First-principles data

[HSE06 hybrid DFT] InGa6As5Sb2 in Imm2, orthorhombic, +1% biaxial strain in the (001) plane: theoretical band gap = 0.50 eV
[HSE06 hybrid DFT] stannite Ag2CdSnSe4, +4.5% biaxial strain in the (110) plane: theoretical band gap = 0.58 eV
[OFR2] Fe6ZnGe in P4/mmm, tetragonal, +0.8% biaxial strain in the (001) plane: density of electronic states g(E) within roughly 0.2 eV on either side of the Fermi level = 0.437 states/eV per atom, electron spin polarization in an energy window around E_F = -43.85 %, largest on-site spin moment = 2.517 μB
[rVV10] ordered In0.375Ga0.625Se0.625S0.375 in P3m1, trigonal, at 4 GPa (remark: without LO-TO splitting): maximum zone-center phonon frequency (no LO-TO splitting) = 318 cm-1